{"compound": "uncovered (110) surface of TiO2 in the rutile structure", "system": "etch step *OH + *OH → *O + H2O(g) (H2O forming from OH and a neighbouring OH; once the site has reacted with 2 HF), 1.15 nm² cell", "method": "r²SCAN+rVV10", "remark": "not checked against measurements; a better way to the gas may need less; sensitive to the slab's thickness", "energy of the desorbed gaseous product relative to its adsorbed state [eV]": 1.70}
{"compound": "surface step N2H4* + Cl* → NH2NH* + HCl* on the (110) face of tungsten", "method": "harmonic transition-state theory on RPBE//rev-vdW-DF2", "log10(kf/s⁻¹) at 200 °C, per site at unit coverages": -0.9, "log10(kf/s⁻¹) at 300 °C, per site at unit coverages": 1.6, "log10(kf/s⁻¹) at 400 °C, per site at unit coverages": 3.4, "log10 of the reverse rate coefficient in s⁻¹ per surface site at 300 °C, for unit coverages of the reacting species": 7.8}
{"compound": "anatase cell of 8 TiO2 units with lanthanum replacing 1 of the titanium atoms and 1 H in the interstices", "system": "lowest arrangement found, stress-free, space group P1, the ideal anatase cell's axes a ≤ b", "method": "DFT (PBEsol)", "remark": "not checked against measurements; includes local shifts around the defects", "average polar shift of Ti in the a direction [Å]": 0.039, "avg. Ti polar shift ∥ b [Å]": 0.029, "mean Ti polar displacement along the c axis [Å]": 0.054}
{"compound": "Si(100)-(2×1), with one H on each dimer atom", "system": "etch step (*Si)2(*SiH)Si(OH) + H2O(g) → (*Si)(*SiH)Si(OH)2 + *SiH (H2O breaking the Si-Si back bond), 1.18 nm² cell", "method": "rev-vdW-DF2//r²SCAN+rVV10", "remark": "r2SCAN+rVV10 missed its lab check on barriers", "activation energy from the adsorbed state [eV]": 1.55, "barrier height relative to the separated reactants [eV]": 1.09, "backward barrier [eV]": 1.36}
{"compound": "ZrO2:Ba (Pca2₁, 3.12% cation-site substitution, 1.56% of O sites vacant for charge balance)", "system": "clamped to the polar phase's (111) plane at 0% biaxial strain, in its own lowest orientation, one quasi-random Zr31BaO63 cell", "method": "r²SCAN+rVV10", "cell volume normalized per cation site [Å3]": 34.20, "in-plane film stress, averaged over the two in-plane directions (tensile > 0) [GPa]": -0.2}
{"compound": "gaseous dichlorobis(cyclopentadienyl)titanium (TiCp2Cl2)", "system": "Cl atom (bonded to Ti; one of 2 alike), isolated molecule", "method": "PBEsol ΔSCF on r²SCAN+rVV10 geometries", "Cl 2p3/2 ionization potential (IP, relative to vacuum, aligned to one experimental line) [eV]": 203.89, "Cl 2p3/2 core-electron binding energy shift (ΔCEBE) relative to Cl bound to H in an isolated HCl molecule [eV]": -3.50}
{"compound": "amorphous mixed oxide of indium, gallium and zinc in the atomic proportions 1:3:6", "system": "Zn atom (bonded to 5 O at 2.00 to 2.21 Å), defect-free, quenched sample 1", "method": "HSE06 on r²SCAN geometries", "remark": "such values missed their lab check; a learned potential made the glass; the sign means little, as η is near 1", "⁶⁷Zn NMR quadrupolar coupling parameter C_Q [MHz]": -19.6}
{"compound": "VAl3", "space_group": "I4/mmm", "system": "(001) surface, outer planes as cut: AlV/Al2/AlV/Al2 at depths of 0.0/2.1/4.1/6.2 Å, axes: 3.8 × 3.8 × 8.3 Å", "method": "RPBE//rev-vdW-DF2", "remark": "not checked against measurements", "WF [eV]": 4.30}
{"compound": "gaseous Mn(CO)⁻", "system": "quintet, anion of: carbonylmanganese", "method": "ωB97M-V//ωB97X-D3(BJ)", "remark": "spin-contaminated", "E_elec(S=3) − E_elec(S=2) [eV]": 0.31}
{"compound": "amorphous HfO2 with 6.7 OH per nm²", "system": "bis(cyclopentadienyl)dimethylhafnium adsorbed on a full inhibitor layer of (dimethylamino)trimethylsilane (bound by SiMe3(NMe2) + H* → SiC3H9* + C2H7N; 2.5 per nm²), 1.19 nm² cell, gas at 10 Pa", "method": "transition-state theory on ωB97M-V//r²SCAN+rVV10", "remark": "not checked against measurements; one patch of a glass that a learned potential made; with estimated vibrations", "log10(θ) at adsorption-desorption equilibrium for the intact molecule, 250 °C, reactions ignored": -6.2}
{"compound": "isolated slab with 6 metal-atom layers built from bulk ferroelectric Pca21 Hf0.5Zr0.5O2 in the (001) orientation", "system": "polar axis c, Hf and Zr in alternate planes, 1×2 cell, with 2 × (OH⁻ added on the positive face and H⁺ added on the negative face), doped with 2 La for Hf and 1 O vacancy per 53 Å² cell, dopants in the middle layers", "method": "one-shot HSE06 on r²SCAN+rVV10 orbitals and geometries", "remark": "not checked against measurements; the doped film is only metastable; sensitive to the arrangement of H; the k-mesh can miss a band edge", "ionization energy (IE) of the surface toward which the polarization points [eV]": 7.52, "IP (P⁻ surface) [eV]": 6.65, "depth of the conduction band minimum below the vacuum level of the positive polar face [eV]": 2.24, "electron affinity of the negative polar surface [eV]": 1.37, "theoretical energy gap (counting any surface states) [eV]": 5.28}
{"compound": "gaseous PdO⁺", "system": "quartet, cation of: palladium monoxide", "method": "ωB97M-V//ωB97X-D3(BJ)", "remark": "the doublet is spin-contaminated, so the true gap may differ much", "ΔE_elec (doublet − quartet) [eV]": 0.46}
{"compound": "Cu(O2CH)2⁺ → Cu(O2CH)⁺ + O2CH (gas phase)", "method": "ωB97M-V//ωB97X-D3(BJ)", "remark": "not checked against measurements", "E_diss at 0 K [eV]": 2.42}
{"compound": "two-atom system of uncharged Be and Pb in free space", "system": "lowest electronic state found, relative to the separate atoms", "method": "scalar-relativistic ωB97M-V", "remark": "not checked against measurements; lacks spin-orbit coupling, which matters here", "potential energy of interaction with the atoms 1.4 Å apart [eV]": 11.11, "potential energy of interaction with the atoms 1.5 Å apart [eV]": 7.352, "potential energy of interaction with the atoms 1.6 Å apart [eV]": 4.671, "potential energy of interaction with the atoms 1.8 Å apart [eV]": 1.434, "potential energy of interaction with the atoms 2 Å apart [eV]": -0.089, "potential energy of interaction with the atoms 2.2 Å apart [eV]": -0.699}
{"compound": "gas-phase dissociative ionization e⁻ + MoO2(OEt) → MoO2⁺ + OEt + 2 e⁻", "method": "r²SCAN-D4//ωB97X-D3(BJ)", "remark": "not checked against measurements; a structure keeps a stray imaginary mode", "reaction threshold energy from thermochemistry at 0 K [eV]": 13.02}
{"compound": "CuCl2(001) slab", "system": "ligand transfer Cl* + H(Me2amd) → Me2amd* + HCl (Me2amd = N,N'-dimethylacetamidinate), which hands Me2amd to a top Cu atom (originally bonded to 4 Cl), 1.67 nm² cell", "method": "rev-vdW-DF2//r²SCAN+rVV10", "remark": "r2SCAN+rVV10 missed its lab check on barriers; a higher saddle may lie on the way; a lower magnetic state may exist; a lower path may exist; a surface atom is also pulled from its site; its electronic state is in doubt; the product has a lower form; the saddle may be that of another motion", "overall barrier including desorption (largest rise from any state to a later one) [eV]": 1.74}